Formula	Symmetry	Case	Functional	Remark	Result
bare Mo(110) surface	-	reaction MoOCl4 → MoOCl3* + Cl* at a full inhibitor layer of ethanol (bound by EtOH → C2H5O* + ½ H2; 5.9 per nm²), 1.54 nm² supercell, gas pressure 10 Pa	transition-state theory on rev-vdW-DF2//r²SCAN+rVV10	not checked against measurements; an upper limit; the inhibitors move aside, over an unknown barrier; with estimated vibrations	log10 of the fraction of impinging molecules that react at 400 °C 0.0
oxygen vacancy, low-density amorphous InGaZnO4, 4.75 g/cc	-	Fermi energy at EC, chemical potential set by ½O2	HSE06	a learned potential made the glass; not checked against measurements	sample-to-sample σ of the lowest-site formation energy plus long-range migration barrier, q = +2 0.19 eV
thermal ALD of Rh on Rh(211) from Rh(C2H4)2Cp, then H2O	-	doses: 10 Pa for 2 s then 100 Pa for 10 s, with 5 s purges	a mean-field microkinetic model on rev-vdW-DF2 (worse than guessing on published processes)	this model missed its lab check; every site acts as a step edge in the model; the precursor already loosens a ligand as it lands; the model has no sink for the precursor's carbon, so any that stays limits growth; rests on which adsorbates are assumed to crowd each other; the precursor may go on decomposing, so the real window may end far lower; the film may be impure	lower limit of the ALD temperature window (scanned from 50 to 400 °C) 225 °C
fragmentation of surface-bound [Al(CH3CH(CH2)CH3)2(acac)] into Al(CH3CH(CH2)CH3)2 and acac adsorbates on the aluminum/cobalt-terminated (110) facet of CoAl	-	acac: acetylacetonate	optB88-vdW//rev-vdW-DF2	the same calculation in rev-vdW-DF2 missed its lab check; the program warned about an electronic state; DFT didn't follow the whole path	transition-state energy relative to the adsorbed reactant 0.94 eV; Ea,app (from the gas-phase reactant) -1.14 eV
SeZn	-	C substituting for Zn (C_Zn), chemical potentials referenced to the elemental phases	HSE06	not checked against measurements	defect formation energy E^f for a mid-gap Fermi level 6.78 eV; equilibrium charge state for a mid-gap Fermi level 1 e; E_form at the VBM (q = +2) 4.75 eV; E_form at the VBM (q = +1) 5.57 eV; E_form at the VBM (q = 0) 7.05 eV; E_form at the VBM (q = -1) 8.96 eV
reaction AuF3(g) + e⁻ → AuF2⁻(g) + F(g)	-	-	r²SCAN-D4//ωB97X-D3(BJ)	not checked against measurements	thermochemical reaction threshold ΔE(0 K) -2.01 eV
gas-phase electron-impact dissociative ionization e + SiH(NH2) → SiH⁺ + NH2 + 2e	-	-	ωB97M-V//ωB97X-D3(BJ)	not checked against measurements	thermochemical reaction threshold ΔE(0 K) 12.31 eV
2H-MoTe2	No. 194	Mg interstitial (Mg_i)	r²SCAN+rVV10	-	Bader charge of the Mg atom in charge state +2 1.62 e; Bader charge of the Mg atom in charge state +1 1.57 e; Bader charge of the Mg atom in charge state 0 1.53 e
POF3(ads) → PF3(ads) + O(ads) on the Ru(0001) surface	-	-	harmonic transition-state theory on r²SCAN+rVV10//rev-vdW-DF2	the same calculation in rev-vdW-DF2 missed its lab check on barriers	log10 of the forward rate constant in s⁻¹ at 200 °C 12.5; log10 of the forward rate constant in s⁻¹ at 300 °C 12.5; log10 of the forward rate constant in s⁻¹ at 400 °C 12.5; log10 of the backward rate constant in site⁻¹ s⁻¹ at 300 °C and unit coverages 1.4; log10 of the reactive uptake coefficient per gas-surface collision at T = 300 °C 0.0
gas-phase dissociative ionization e⁻ + SiF(OMe)3 → Si(OMe)3 + F⁺ + 2 e⁻	-	-	PBE0-D3(BJ)//ωB97X-D3(BJ)	not checked against measurements	thermochemical reaction threshold ΔE(0 K) 24.22 eV
gaseous SeCl(OMe)⁻	-	doublet, anion of: chloro(methoxo)selenium	ωB97X-D3(BJ)	-	Se–Cl distance 2.628 Å; Se–O distance 1.871 Å; angle between the Se–Cl and Se–O bonds 164 deg
MoO2Cl2/NiSi(010) adsorption system, bare substrate, Pnma axes with b < a and b < c	-	molecularly adsorbed at 0.89 per nm²	r²SCAN+rVV10	the thin slab distorts; the surface is metastable, as it has a lower form	largest Mo-O bond length change, adsorbed minus free molecule 0.250 Å
SrPd2Bi2	P4/nmm	r2SCAN structure	HSE06	without dispersion, so weakly bound layers or chains may lie too far apart	Fermi velocity averaged over the Fermi surface 7.07 ×10⁵ m/s
gaseous WH2Cp2	-	partial pressure 10 Pa in 100 Pa of N2	unimolecular rate theory on CCSD(T)//PBE0-D3(BJ)	the same calculation in ωB97M-V missed its lab check on main-group rates; the fastest channel needs a change of spin, so may be far slower	common logarithm of the upper bound to the total one-step unimolecular thermal decomposition rate in s⁻¹ at 100 °C -6.8; common logarithm of the upper bound to the total one-step unimolecular thermal decomposition rate in s⁻¹ at 200 °C -1.4; common logarithm of the upper bound to the total one-step unimolecular thermal decomposition rate in s⁻¹ at 300 °C 2.0; common logarithm of the upper bound to the total one-step unimolecular thermal decomposition rate in s⁻¹ at 400 °C 4.4; temperature for an upper-limit total one-step unimolecular decomposition rate of 0.01 s⁻¹ 185 °C
m-HfO2	-	Ti interstitial (Ti_i), total magnetization (μB): 1 for q = +3, 0 for q = +2	HSE06	the spin is unsure; such energies were too low in their lab check	vertical emission energy for radiative electron capture at charge state +3 1.55 eV; vertical electron photoionization energy of the defect in charge state +2 3.45 eV
GaSb	-	Cl substituting for Sb (Cl_Sb)	r²SCAN+rVV10	-	unpaired-electron count n_unp at a net charge of -1 1; unpaired-electron count n_unp at a net charge of -2 0.0
Al3Nb	I4/mmm	interstitial Cl, D022 structure	RPBE + defect scattering theory	not checked against measurements; only the initial slope, as a whole at.% may add far less; may not be converged with the cell's size; another form has nearly the same energy	isotropic average of the dilute-limit defect resistivity per at.% 44.7 μΩ cm per at.%
amorphous In-Zn-O with In:Zn = 1:1	-	In atom (bonded to 6 O; 3.66 Å from the defect) at an O vacancy (charge +2; the missing O was bonded to 4 In; nearest metals In at 2.3 Å, In at 2.3 Å, In at 2.3 Å, In at 2.5 Å and In at 3.3 Å)	HSE06 on r²SCAN geometries	such values missed their lab check, which had only other elements; a learned potential made the glass; the structure isn't a minimum in HSE06; includes a lasting rearrangement of the glass	¹¹⁵In nuclear quadrupole coupling constant (C_Q) -153 MHz
Al7InN8	No. 8	Ni substituting for In (Ni_In), chemically ordered alloy	HSE06	less sure for a partly filled d or f shell; the host's gap may be too narrow; this method missed its lab check	ε(+/0) − Ev 0.13 eV; Ec − ε(+/0) 4.42 eV; ε(0/−) − Ev 2.28 eV; Ec − ε(0/−) 2.27 eV
amorphous In-Ga-Zn oxide (In:Ga:Zn = 1:3:6)	-	O atom (neighbours Ga at 1.86 Å (which has 4 O), Zn at 1.92 Å (3 O), Zn at 2.13 Å (4 O), In at 2.29 Å (6 O); 2.5 Å from the defect) at an O vacancy (charge +2; the missing O was bonded to 1 Ga and 3 Zn; nearest metals Zn at 2.2 Å, Ga at 2.5 Å, Zn at 2.6 Å, Zn at 2.7 Å and Zn at 3.4 Å)	r2SCAN	such values missed their lab check; a learned potential made the glass	C_Q (e²qQ/h) of ¹⁷O 2.92 MHz; quadrupolar asymmetry parameter ηQ 0.52
[SrCl(H2O)7]⁺(aq)	-	CN = 8, square antiprismatic, total spin 0	ωB97M-V/SMD//B3LYP-D4 with no outer waters	-	strontium–chlorine Wiberg bond order (WBO) 0.09; lowest Sr–H2O bond order (Wiberg) 0.04; max Wiberg BO for Sr–aqua bonds 0.05
ligand redistribution MoBr4(g) + AlCl3(g) → MoBr3Cl(g) + AlBrCl2(g)	-	-	collision-limit rate theory on PBE0-D3(BJ)//ωB97X-D3(BJ)	not checked against measurements; no saddle was found, and the real rate may be far lower	upper-bound log₁₀[k∞(100 °C)/(cm³ molec⁻¹ s⁻¹)] -9.9; upper-bound log₁₀[k∞(200 °C)/(cm³ molec⁻¹ s⁻¹)] -9.8; upper-bound log₁₀[k∞(300 °C)/(cm³ molec⁻¹ s⁻¹)] -9.7; upper-bound log₁₀[k∞(400 °C)/(cm³ molec⁻¹ s⁻¹)] -9.6
gas-phase abstraction Ir(acac)(cod) + OH → Ir(cyclo[CH2CH2CHCHCH2CHCHCH])(acac) + H2O	-	acac: acetylacetonate, cod: 1,5-cyclooctadiene	ωB97X-D3(BJ)	-	entropy of activation at 298 K and 1 bar (doublet pathway, from separated reactants) -135.1 J/(mol K); ΔZPVE from the separated reactants to the doublet TS -2.7 kJ/mol
SZn	No. 216	(110) APB, laterally displaced from the ideal geometry, in-plane biaxial strain ε = −2%	r2SCAN	not checked against measurements	fault energy per unit area 2667 mJ/m²